First-principles data

Q: What does r2SCAN+rVV10 give for P_Se in free-standing monolayer 1T-HfSe2 (remark: such values missed their lab check)?
A: The transition level (+1/−1) above E_v is -0.09 eV, the transition level (+1/−1) below E_c is 1.04 eV and the ε(+1/-1) − E_vac is -5.99 eV.

Q: What does r2SCAN with HSE06 band edges give for In on C's site in C in Fd-3m (remark: not converged with the cell's size; a charge may not be stable; an unsure finite-size correction; the host's gap may be too narrow; this method missed its lab check)?
A: The double donor level (+2/+1) above E_v is 0.08 eV and the double donor level (+2/+1) below E_c is 5.22 eV.

Q: What does DD-r2SCAN give for a Hf dopant on an In site adjacent to an In vacancy defect (Hf(In)–Vac(In)) in indium gallium zinc oxide (InGaZnO4) in P2/m, monoclinic (with its cations ordered, in its lowest form at each charge) (remark: not checked against measurements)?
A: The double acceptor level (−1/−2) above E_v is 1.92 eV, the dε(-1/-2)/dP, referenced to the VBM is -6 meV/GPa and the d(E_C − E_T)/dp, -1/-2 level is 29 meV/GPa.

Task: estimate the DD-r2SCAN result for interstitial N in monoclinic ZrO2 in P21/c (in its lowest form at each charge) (remark: not checked against measurements).
Answer: double donor level (+2/+1) above E_v 2.49 eV, dε(+2/+1)/dP, referenced to the VBM -12 meV/GPa and d(E_C − E_T)/dp, +2/+1 level 14 meV/GPa